When orthorhombic Ti2CuAl (space group Pmmm) is calculated with LDA, the ΔH_f is -0.25 eV/atom.
When rhombohedral CaSc2TiO6 (space group R3) is calculated with PBEsol, the ΔH_f is -3.38 eV/atom.
When cubic Ti2MoPt (space group Fm-3m) is calculated with TM, the ΔH_f is -0.63 eV/atom.
We ran r²SCAN+SOC on rhombohedral Rb3Na3As2 (space group R-3m) and found that its ΔH_f is -0.43 eV/atom.
We ran PBEsol on monoclinic Sr4Mg2BiAsSb2 (space group Pm) and found that its ΔH_f is -0.86 eV/atom.
As measured, Mn3B4 (Immm) has a formation enthalpy of -236.4 kJ/mol, or -0.35 eV/atom (orthorhombic, 298 K). We ran HSE06 on Mn3B4 (space group Immm) (remark: doubtful) and found that its ΔH_f is -0.11 eV/atom.
We ran r²SCAN+D3(BJ) on rhombohedral Ba2GaAl (space group R3m) and found that its ΔH_f is -0.37 eV/atom.
When orthorhombic SrCu2O3 (space group Pmmn) is calculated with HSE06, the ΔH_f is -1.25 eV/atom.
When monoclinic Hf5S (space group C2/m) is calculated with MACE-MPA-0 (machine-learned potential), the ΔH_f is -0.29 eV/atom.
We ran r2SCAN on monoclinic Cu2Sc2STe3 (space group C2) and found that its ΔH_f is -0.99 eV/atom.
We ran PBEsol on orthorhombic MgHfGeO5 (space group Cmc21) and found that its ΔH_f is -2.61 eV/atom.
We ran SCAN on SrCaRh2Ge2 (space group P4mm) (remark: doubtful: it includes the strain energy of another functional's geometry) and found that its ΔH_f is -0.83 eV/atom.
When trigonal HfNb2C3 (space group P-3m1) is calculated with r2SCAN, the ΔH_f is -0.86 eV/atom.
We ran PBEsol on NaHTe (space group P21/m) and found that its ΔH_f is -0.37 eV/atom.
When rhombohedral TaHfCN (space group R3m) is calculated with HSE06, the ΔH_f is -1.20 eV/atom.
When rhombohedral Sr2Al3Sn (space group R-3m) is calculated with PBEsol+D3(BJ)+SOC (remark: doubtful: it includes the strain energy of another functional's geometry), the ΔH_f is -0.40 eV/atom.
When CsRbK2Zn2O4 (space group Amm2) is calculated with SevenNet-l3i5 (machine-learned potential), the ΔH_f is -1.27 eV/atom.
We ran r2SCAN on cubic TiRuNiAl (space group F-43m) and found that its ΔH_f is -0.73 eV/atom.
We ran MS0 on monoclinic WV2S2Se4 (space group Cm) (remark: doubtful: it includes the strain energy of another functional's geometry) and found that its ΔH_f is -0.71 eV/atom.
When orthorhombic Ba2Zn4AlGaIn2 (space group Amm2) is calculated with r²SCAN+rVV10, the ΔH_f is -0.35 eV/atom.
When Mo2IrSi3 (space group P4/mmm) is calculated with LDA, the ΔH_f is -0.32 eV/atom.
When monoclinic NaLiZnSeS (space group Cm) is calculated with PET-OMAD-S+D3(BJ) (machine-learned potential), the ΔH_f is -1.08 eV/atom.
When Ba2Cu3O5 (space group Cmmm) is calculated with HSE06, the ΔH_f is -1.34 eV/atom.
When monoclinic Ag3BiSe4 (space group C2/m) is calculated with PET-OMAD-S (machine-learned potential), the ΔH_f is -0.13 eV/atom.
We ran r2SCAN on KYSSe (space group R3m) and found that its ΔH_f is -2.13 eV/atom.
We ran MS2 on cubic Be4IrIn (space group F-43m) (remark: doubtful: it includes the strain energy of another functional's geometry) and found that its ΔH_f is -0.26 eV/atom.
When cubic HfPtCu4 (space group F-43m) is calculated with LDA, the ΔH_f is -0.43 eV/atom.
When tetragonal CuGa3P2Te2 (space group P-4m2) is calculated with WC, the ΔH_f is -0.24 eV/atom.
When RbKO (space group P42/mmc) is calculated with PBEsol, the ΔH_f is -1.03 eV/atom.
We ran r2SCAN on HfNb2Rh6Zn3 (space group Immm) and found that its ΔH_f is -0.67 eV/atom.
We ran PBEsol on Pd2CuAl (space group I4/mmm) and found that its ΔH_f is -0.65 eV/atom.
When tetragonal Ca2PdIn (space group P4/mmm) is calculated with rev-vdW-DF2, the ΔH_f is -0.56 eV/atom.